{"compound": "TlRb2Po6", "space_group": "I4/mmm, tetragonal", "method": "r2SCAN+rVV10", "enthalpy of formation [eV/atom]": -0.44}
{"compound": "ScCuBaSeS2", "space_group": "Cmcm, orthorhombic", "method": "r²SCAN", "enthalpy of formation [eV/atom]": -1.81}
{"compound": "Cs2SrCdBr6", "space_group": "R-3m", "method": "r2SCAN+rVV10", "enthalpy of formation [eV/atom]": -1.86}
{"compound": "WSeBr4", "space_group": "P-1, triclinic", "method": "r2SCAN+rVV10", "enthalpy of formation [eV/atom]": -0.52}
{"compound": "Hg4YCs", "space_group": "P6/mmm, hexagonal", "method": "r²SCAN", "enthalpy of formation [eV/atom]": -0.37}
{"compound": "WK3OHS4", "space_group": "Pmn21, orthorhombic", "method": "r2SCAN+rVV10", "enthalpy of formation [eV/atom]": -1.31}
{"compound": "PdY", "space_group": "Pm-3m, cubic", "experiment": "PdY (phase not stated): formation enthalpy = -190 kJ/mol, or -0.984 eV/atom (298 K, high temperature calorimetry)", "method": "PBE", "enthalpy of formation [eV/atom]": -0.88}
{"compound": "InScCu2O4", "space_group": "R-3m, rhombohedral", "method": "r²SCAN", "enthalpy of formation [eV/atom]": -1.96}
{"compound": "NaCs2PS4", "space_group": "C2, monoclinic", "method": "r2SCAN+rVV10", "enthalpy of formation [eV/atom]": -1.14}
{"compound": "Mn2Ba2SbAsF2", "space_group": "P4mm, tetragonal", "method": "r²SCAN", "enthalpy of formation [eV/atom]": -2.15}
{"compound": "Al2ThC2", "space_group": "P-3m1, trigonal", "method": "vdW-DF3-opt2", "enthalpy of formation [eV/atom]": -0.35}
{"compound": "MgZnO2", "space_group": "I41/amd", "method": "HSE06", "enthalpy of formation [eV/atom]": -2.11}
{"compound": "Na2SnTeO6", "space_group": "P21/c", "method": "r²SCAN", "enthalpy of formation [eV/atom]": -1.64}
{"compound": "RhMg2", "space_group": "I4/mmm, tetragonal", "method": "r2SCAN+rVV10", "enthalpy of formation [eV/atom]": -0.40}
{"compound": "ThCuNTe", "space_group": "P4/nmm, tetragonal", "method": "r²SCAN", "enthalpy of formation [eV/atom]": -1.31}
{"compound": "Na2TlSb", "space_group": "Fm-3m", "method": "r2SCAN+rVV10", "enthalpy of formation [eV/atom]": -0.41}